Calculated properties

Crystal & System & Theory & Remark & Result \\
\hline
CH3 adsorbed on α-cristobalite SiO2(101) with 4.9 single silanols per nm² & coverage 0.61 per nm², intact & RPBE-D3//r2SCAN+rVV10 & the same calculation in r2SCAN+rVV10 missed its lab check & E_ads (negative for stable adsorption) -0.22 eV \\
a-InGaZnO4 obtained at a quenching rate of 3 K ps⁻¹ & O atom (bonded to 2 Ga and 2 Zn; to 1 Ga and 2 Zn without the defect; 2.33 Å from the defect) at an O vacancy holding one H (charge +1; as H on metal; the missing O was bonded to 2 Ga and 2 Zn; nearest metals Zn at 1.6 Å, Zn at 2.2 Å, Ga at 2.3 Å, Ga at 2.6 Å and Ga at 3.5 Å) & r2SCAN & not checked against measurements; a learned potential made the glass; without the cell's charged background, about 0.2 eV higher per unit of positive charge; with the core hole its sign may differ & initial-state O 1s binding energy relative to the average for oxygen in the defect-free film 0.16 eV; initial-state chemical shift of the O 1s XPS binding energy from the same atom's defect-free value 0.51 eV \\
the reaction Ru(cymene)(chd)* → Ru(cyclo[C(C(CH3)2)CHCHC(CH3)CHCH])(chd)* + H* on Ru(0001) precovered with 5.7 NH per nm² & 1.59 nm² cell, chd: 1,3-cyclohexadiene, cymene: p-cymene & harmonic transition-state theory on r2SCAN+rVV10//rev-vdW-DF2 & the same calculation in rev-vdW-DF2 missed its lab check on clean surfaces' barriers; the barrier may be too high, as the path starts above the reactants' lowest state; any barrier to entering the layer is left out; may be too fast, as any rise to the separated fragments isn't counted & log10 of the reactive sticking coefficient at 300 °C, neglecting site blocking by the layer 0.0 \\
fluorinated monoclinic HfO2(-111), with 18.3 F per nm² & surface Hf atom (bonded to 3 O and 4 F, and to S of the adsorbate; 2.1 Å below the adsorbate-free surface's top heavy atom) beside intact adsorbed EtSH, coverage 0.76 per nm² & r2SCAN+rVV10 & the surface is metastable, as it has a lower form; a bond of the surface opens & distance from Hf to its nearest bonded O neighbour 1.95 Å; Hf-O bond length (max) 2.28 Å; distance from Hf to its nearest bonded F neighbour 2.05 Å; Hf-F bond length (max) 2.37 Å; d(Hf–S_ads) 2.91 Å \\
Cu at the Σ3 CSL twist boundary on the (110) plane of bcc Mo & dopant on Mo site, 2.37 dopant atoms/nm² & PBEsol + Landauer transport & the same calculation in r2SCAN missed its lab check on pure metals' clean boundaries; may not be converged & ΔRA relative to the clean boundary 0.107 fΩ m²; specific resistance 0.848 fΩ m²; mean probability of electron backscattering at the interface 50.4 %; conductance per area from the Landauer formula 0.5941 ×10¹⁵ S/m² \\